Task: estimate the r²SCAN result for an O atom (bonded to 3 In and 1 Ga; 3.02 Å from the defect) at an O vacancy (charge 0; the missing O was bonded to 2 In, 1 Ga and 1 Zn; nearest metals In at 1.4 Å, Ga at 1.7 Å, In at 2.5 Å, Zn at 2.6 Å and In at 3.5 Å) in non-crystalline In–Ga–Zn oxide with [In]:[Ga]:[Zn] = 10:1:1 (remark: not checked against measurements; a learned potential made the glass; with the core hole its sign may differ).
Answer: initial-state O 1s binding-energy shift (relative to its element's mean in the defect-free film) 0.42 eV and initial-state O 1s binding-energy shift (relative to the same atom without the defect) -0.06 eV

Q: What does r2SCAN-D4//ωB97X-D3(BJ) give for the gas-phase ligand-exchange reaction Ti(CH₃)₂I₂ + Al(CH₃)₃ → Ti(CH₃)₃I + Al(CH₃)₂I (remark: not checked against measurements; a lower saddle may exist; part of the path wasn't followed, so the barrier may be higher)?
A: The transition-state enthalpy at 298 K (relative to the separated reactants, singlet path) is 24.0 kJ/mol.

Q: What does rev-vdW-DF2 give for dissociation of adsorbed TaF₅ into TaF₄* and F* on Si-terminated TaSi₂(101̄2) bearing 3.9 N(CH₃)₂ per nm² (supercell area of 1.53 nm²) (remark: the layer rearranges into a higher form than its reference, and a lower one may exist)?
A: The Ta-F distance in the transition state (breaking bond) is 2.67 Å, the magnitude of the transition state's imaginary frequency (rigid slab) is 69 cm-1, the net Bader charge on the adsorbate in the transition state is -1.63 e and the zero-point correction to the forward barrier is 0.00 eV.

Task: estimate the r²SCAN result for a Zn atom (bonded to 4 O at 1.98 to 2.02 Å) in non-crystalline In–Ga–Zn oxide with [In]:[Ga]:[Zn] = 1:1:2 (pristine structure from quench run 8) (remark: such values missed their lab check; a learned potential made the glass).
Answer: quadrupole coupling C_Q of ⁶⁷Zn -11.4 MHz and field-gradient asymmetry η 0.44

Task: estimate the PBEsol on HSE06 geometries result for Pt on the Si site (Pt_Si) in zinc-blende Si₀.₅Ge₀.₅ (an ordered alloy, charge +1, spin 1/2, about C3v symmetry, nucleus: Si with 4 Ge at 2.40 Å, 7.8 Å from the atom with the most spin, mean of 3 alike) (remark: sensitive to the k-mesh; the isotropic part lacks core polarization).
Answer: isotropic ²⁹Si hyperfine coupling a -5.69 MHz and axial ²⁹Si hyperfine coupling b (A∥ = a + 2b) -1.71 MHz

Q: What does rev-vdW-DF2 give for 6L WSe₂ with layer sequence AbA–BcB–CaC–BcB–CaC–AbA (bottom to top) (anion positions in capital letters, lowest atomic plane first) (remark: not checked against measurements)?
A: The mean electrostatic potential at layer 2's atoms minus layer 1's (from the bottom) is -42.8 mV, the mean electrostatic potential at layer 3's atoms minus layer 2's (from the bottom) is -51.6 mV, the mean electrostatic potential at layer 4's atoms minus layer 3's (from the bottom) is 50.3 mV, the mean electrostatic potential at layer 5's atoms minus layer 4's (from the bottom) is -52.3 mV and the mean electrostatic potential at layer 6's atoms minus layer 5's (from the bottom) is -62.2 mV.

Q: What does ωB97M-V/SMD//B3LYP-D4 give for HF-induced splitting of SiF₃-NHSi(CH₃)₃ (SiCN model cluster) at its Si–N bond with H₃O⁺ as co-reactant under aqueous conditions (with 3 extra waters treated explicitly, 1 mol L⁻¹ preassembled etchant, via an associative path other than the lowest path identified) (remark: this method missed its lab check; rough, as a constrained structure stands in for a saddle; ωB97M-V's Si-N barriers are far below those from measured etch rates)?
A: The Gibbs energy barrier at 25 °C (largest rise from the reactants or any minimum reached first) is 82.4 kJ/mol.

Task: estimate the r²SCAN result for interstitial H near the interface of SiO2 on relaxed Si0.75Ge0.25(001) (Si₀.₇₅Ge₀.₂₅ side of interface 1, 8.6 Å in, coordinated by 2 Si when charged +1 and by 1 Si when charged -1) (remark: one site in one model; a metastable level in HSE06; its depth differs with its charge; the same calculation in HSE06 missed its lab check).
Answer: transition level above valence band of Si0.75Ge0.25 (0/-1) 0.15 eV

Task: estimate the optB88-vdW//rev-vdW-DF2 result for Al(CH₃)₂Cl₂* → Al(CH₃)₂Cl* + Cl* on Al/Cu-terminated θ-CuAl₂(101) (remark: this method puts whole depositions too far uphill).
Answer: reaction energy (each species adsorbed separately) -0.31 eV

Q: What does HSE give for In on the As site (In_As) in CuAu-I ordered In₀.₅Ga₀.₅As (ordered alloy, ground-state structure in each charge state) (remark: the spin is unsure; not checked against measurements)?
A: The transition level above the valence band top at a hydrostatic volume change of -1.5% (+2/+1) is 0.029 eV, the transition level above the valence band top at a hydrostatic volume change of +1.5% (+2/+1) is 0.096 eV, the transition level above the valence band top at +2% biaxial strain in the (001) plane (+2/+1) is 0.176 eV and the transition level above the valence band top at +1% strain under uniaxial stress along [100] of the tetragonal cell in the most favourable orientation (+2/+1) is 0.066 eV.

Task: estimate the r²SCAN result for an O atom (bonded to 2 In, 1 Ga and 1 Zn; 2.94 Å from the defect) at an O vacancy holding one H (charge -1; as H on metal; the missing O was bonded to 2 In and 2 Zn; nearest metals Zn at 1.7 Å, Zn at 1.9 Å, In at 2.4 Å, Zn at 2.5 Å and Ga at 3.2 Å) in amorphous In-Ga-Zn oxide (In:Ga:Zn = 3:1:1) (remark: such values missed their lab check; a learned potential made the glass; it may ionize in a larger cell; metals trap two of the electrons, and in HSE06 such forms are almost never as stable as charge +1; includes a lasting rearrangement of the glass).
Answer: quadrupole coupling C_Q of ¹⁷O 1.55 MHz and field-gradient asymmetry η 0.66

Q: What does r2SCAN ΔSCF on r2SCAN+rVV10 geometries give for a C atom (in C5HF6O2; bonded to H and 2 C) of reacted hexafluoroacetylacetone (enol) (split into C5HF6O2 (on Y) and H (on O)) on fluorinated bixbyite Y₂O₃(111) with a bridging fluorine density of 3.1 × 10¹⁴ cm⁻² (0.52 nm⁻² coverage) (remark: not checked against measurements; other products may be lower)?
A: The initial-state part of the C 1s shift (relative to C bonded to H and 2 C in gaseous Hhfac) is -0.64 eV.

Task: estimate the rev-vdW-DF2 result for HI adsorbed on Ru(0001) precovered with 2.9 CH2CHCH2 per nm² (1.02 nm² cell).
Answer: net Bader charge on the adsorbate -0.07 e, work function change on adsorption -0.01 eV and highest harmonic wavenumber of the adsorbate 1268 cm-1

Q: What does r2SCAN+rVV10 give for wurtzite AlN doped with Zr (6.25% of cation sites), charge-compensated by cation vacancies (2.08% of cation sites) ((0001) layer under equibiaxial strain of -3%, one Al₄₄Zr₃N₄₈ special quasi-random cell, domain-wall-free polarity inversion through the h-BN-like layered structure)?
A: The volume per cation site (at the transition state) is 18.83 Å³, the c/a ratio (at the transition state) is 1.526 and the calculated band gap (at the transition state) is 2.92 eV.

Q: What does TASK on r2SCAN+rVV10 geometries give for the short-circuited Ru(0001)/Pca2_1-Hf₀.₅Zr₀.₅O₂(111)/Ru(0001) heterostructure (6 cation planes thick, ordered alloy, hcp Ru strained to fit the film, abrupt single-domain model, polarization counted from cubic fluorite, with Zr in place of all the outermost cations at its top interface, polarized toward the top interface) (remark: not checked against measurements)?
A: The out-of-plane electric field in the film (negative if it opposes the polarization) is 1.9 MV/cm.

Q: What does PBEsol on HSE06 geometries give for a defect pair of C on the O site and Nb on the Zr site (C_O–Nb_Zr) in monoclinic ZrO₂ (P2₁/c, monoclinic) (charge 0, spin 1/2, on the O site with 4 Zr at a mean 2.21 Å, about C1 symmetry, nucleus: Zr with 6 O at 2.04 to 2.32 Å and 1 C at 2.27 Å, 2.27 Å from the atom with the most spin) (remark: hardly checked against measurements for such a metal; this charge is never the stable one; the isotropic part lacks core polarization)?
A: The axial ⁹¹Zr hyperfine coupling b (A∥ = a + 2b) is -5.24 MHz.